Formula; Symmetry; Method; Cell volume per atom [Å^3/atom]
scandium tin oxide Sc4SnO8; C2/m; DFT (r2SCAN); 13.6